First-principles data

* CFO* → CO* + F* on Rh(111): rev-vdW-DF2 (remark: the saddle is mainly another motion than the bond's breaking) C-F distance in the transition state (breaking bond) 1.44 Å, magnitude of the transition state's imaginary frequency (rigid slab) 30 cm-1, net Bader charge on the adsorbate in the transition state -0.37 e, zero-point correction to the forward barrier -0.03 eV
* the reaction CH3F* → CH3* + F* on W(110): rev-vdW-DF2 C-F distance in the transition state (breaking bond) 1.92 Å, magnitude of the transition state's imaginary frequency (rigid slab) 497 cm-1, net Bader charge on the adsorbate in the transition state -0.37 e, zero-point correction to the forward barrier -0.12 eV